According to DFT (PBEsol), substitutional As on the Se site (As_Se) (next to 2 Nb and 1 W) in a sheet of NbWS2Se2 (12.5% As-doped, at an in-plane biaxial strain of +1.6%) (remark: doubtful) has a WF of 5.55 eV. According to revPBE, the (001) surface of beta-SbO2 in C2/c (9.1 Å film) has a WF of 4.97 eV. At the WC level, the (11-20) surface of InGaBi2 in R-3m (8.5 Å film) shows a WF of 4.16 eV. At the DFT (PBEsol) level, ScInAlN3(11-20) in P3m1, no. 156 (film 4.7 angstroms in thickness) shows a WF of 4.39 eV. According to DFT (PBEsol), Zr2CN(10-10) in R-3m, no. 166 (film 4.7 angstroms in thickness) has a WF of 4.13 eV. In experiments on Cr (bcc, Im-3m), the work function is 4.6 eV. According to r²SCAN+rVV10, the (111) surface of Cr in Im-3m (6.5 Å film) has a WF of 4.36 eV. According to DFT (PBEsol), VTaC2(110) in P4/mmm, no. 123 (film 8.7 angstroms in thickness) has a WF of 4.01 eV. In experiments on ZrN (Fm-3m), the work function is 3.9 eV. At the DFT (LDA) level, the (10-10) surface of ZrN in P63/mmc (11.0 Å film) shows a WF of 3.84 eV. At the DFT (r2SCAN) level, a (11-20)-oriented slab of dicalcium nitride (~9 Å thick, outermost Ca replaced by Ba) shows a WF of 2.01 eV. According to DFT (PBEsol), PbSi2Ge3(010) in Imm2, no. 44 (film 6.1 angstroms in thickness) has a WF of 4.75 eV. At the vdW-DF-C09 level, the (111) surface of Pt3Cd in Pm-3m (6.9 Å film) shows a WF of 5.11 eV. According to rev-vdW-DF2, an ultrathin sheet of MnNiCl2I2 in Cm, no. 8 (number of layers: 1) (remark: doubtful) has a WF of 5.20 eV.